DFT results

Compound & Symmetry & Functional & G0W0 band narrowing at the Fermi level (r2SCAN starting point) [%] & G0W0 occupied bandwidth (r2SCAN starting point) [eV] & Z(E$_F$) from r2SCAN-based G0W0 \\
\hline
BaNb$_3$S$_6$ & P-62m & G0W0 from r²SCAN & -3 & 0.79 & 0.60 \\
MgInS$_2$ & Fd-3m & G0W0 from r²SCAN & -1 & 1.72 & 0.67 \\
Ba$_2$CdTaO$_6$ & Fm-3m & G0W0 from r²SCAN & 0.00 & 5.23 & 0.53 \\
CaN$_4$ & P4/mbm & G0W0 from r²SCAN & 7 & 1.55 & 0.55 \\